DFT results

Q: What does PBE0-D3(BJ)//ωB97X-D3(BJ) give for the gas-phase ion-pair formation e⁻ + Hmmp → CH3OCH2C(CH3)2⁺ + OH⁻ + e⁻ (parent molecule: 1-methoxy-2-methyl-2-propanol) (remark: not checked against measurements)?
A: The 0 K thermochemical threshold energy is 8.96 eV.

Q: What does r2SCAN-D4//ωB97X-D3(BJ) give for the gas-phase dissociative ionization e⁻ + RuBr(CO)2 → Ru(CO)2 + Br⁺ + 2 e⁻ (remark: not checked against measurements)?
A: The 0 K thermochemical threshold energy is 15.41 eV.